Computed values

DFT (LDA) predicts that Pd4Zn2SnGe (P4/mmm) has a density of states within about 0.4 eV of the Fermi energy of 0.380 states/eV per atom.

r2SCAN+D3(BJ) predicts that P_Se (site 5 of 7) in V2Sn2SSe7 (No. 8) (P doping level: 14.3%) has a density of states within about 0.4 eV of the Fermi energy of 0.488 states/eV per atom, a DOS spin polarization near E_F of 42.19 %, a total magnetic moment per cell of 2.499 μ_B and a largest atomic spin magnetic moment of 1.659 μ_B.

SCAN+rVV10 predicts that Ta_Al⁰ (12-fold site) in TaCoAl5 (No. 123) (28-atom supercell) has a density of states within about 0.4 eV of the Fermi energy of 0.440 states/eV per atom.

BEEF-vdW predicts that TaMoS3Se (No. 156) has a density of states within about 0.4 eV of the Fermi energy of 0.356 states/eV per atom.

DFT-PBEsol gives WSiGe (No. 65) a density of states within about 0.4 eV of the Fermi energy of 0.202 states/eV per atom.

DFT-HSE06 predicts that H_i⁰ in HfPtGe (No. 157) (27-atom supercell) has a density of states within about 0.4 eV of the Fermi energy of 0.223 states/eV per atom.

BEEF-vdW gives Ti substituting for Ta in TaMo3 (P4/nmm) (1 in 8) a density of states within about 0.4 eV of the Fermi energy of 0.496 states/eV per atom.

BLYP+SOC predicts that V_Nb⁰ in NbCr4Ga (No. 216) (24-atom supercell) has a density of states within about 0.4 eV of the Fermi energy of 0.901 states/eV per atom.

r2SCAN+rVV10 gives ZrNbSe3Te (No. 6) a density of states within about 0.4 eV of the Fermi energy of 0.491 states/eV per atom, an arithmetic mean of the Voigt and Reuss shear moduli of 26.02 GPa, an E_VRH of 63.24 GPa and a Poisson's ratio ν_H in the Hill approximation of 0.215.

DFT-PBEsol gives Ti substituting for Nb in Nb2PdSi2 (P4/mbm) (1 in 12) a density of states within about 0.4 eV of the Fermi energy of 0.541 states/eV per atom.

r2SCAN+rVV10 predicts that CrMnPd6 (No. 123) has a density of states within about 0.4 eV of the Fermi energy of 1.064 states/eV per atom, a DOS spin polarization near E_F of 22.42 % and a largest atomic spin magnetic moment of 4.283 μ_B.

DFT-PBEsol gives Zn_Al in V2Rh9Al (No. 123) (1-in-4 replacement) a density of states within about 0.4 eV of the Fermi energy of 0.830 states/eV per atom.

DFT-PBEsol gives Zn_Pd (site 4 of 5) in Sc3Pd12In (No. 123) (Zn doping level: 4.17%) a density of states within about 0.4 eV of the Fermi energy of 0.555 states/eV per atom.

DFT-r2SCAN gives In3GaP2Sb2 (No. 160) a density of states within about 0.4 eV of the Fermi energy of 0.033 states/eV per atom.

rVV10 gives Ge2BiGaTe5 (R3m) a density of states within about 0.4 eV of the Fermi energy of 0.399 states/eV per atom, an arithmetic mean of the Voigt and Reuss shear moduli of 6.25 GPa, an E_VRH of 17.59 GPa, an elastic stiffness constant C11 of 52.23 GPa, an elastic stiffness constant C12 of 31.64 GPa and an elastic stiffness constant C13 of 21.81 GPa.

DFT-PBEsol predicts that ZrOsAs (P31m) has a density of states within about 0.4 eV of the Fermi energy of 0.486 states/eV per atom.